With PBEsol on HSE06 bands + SOC, we obtain for SiSn (space group Imm2) (-1.5% uniaxial strain along [001]) (remark: doubtful) an electron mobility along the stress direction at 300 K of 3401 cm²/(V s). Calculations on AlBP2 (space group P-4m2) (-1.5% uniaxial strain along [110]) with PBEsol on HSE06 bands + SOC (remark: doubtful) yield an electron mobility along the stress direction at 300 K of 400.3 cm²/(V s) and a mean hole mobility transverse to the applied stress at 300 K of 694.6 cm²/(V s).